{"formula": "O vacancy with added S near the amorphous SiO2/amorphous InGaZnO4 interface", "case": "in the amorphous InGaZnO4, 6.4 Å away from interface 1", "xc": "TASK", "remark": "one site in one model; includes a wider rearrangement of the stack; an unsure charge correction; the same calculation in HSE06 missed its lab check", "+4/0 trap level above the valence band edge of amorphous InGaZnO4 [eV]": 1.03}
{"formula": "O-vacancy defect with SH added, near the a-Al2O3/a-InGaZnO4 heterointerface", "case": "in the amorphous Al2O3, 0.6 Å away from interface 1", "xc": "DFT-HSE06", "remark": "one site in one model; the passivant doesn't stay bonded at the defect; the defect moves or rebonds away from this site; includes a wider rearrangement of the stack; its depth differs with its charge; this method missed its lab check", "+5/+3 trap level above the valence band edge of amorphous InGaZnO4 [eV]": 1.21}
{"formula": "interstitial O near the interface of amorphous HfO2 on amorphous InGaZnO4", "case": "3.9 Å into the amorphous HfO2 from interface 1, bonded to 3 Hf + 1 O at charge +2, bonded to 3 Hf at charge -2", "xc": "TASK", "remark": "one site in one model; a metastable level in HSE06; not converged with the cell's size; the same calculation in HSE06 missed its lab check", "0/-1 trap level above the valence band edge of amorphous InGaZnO4 [eV]": 1.92}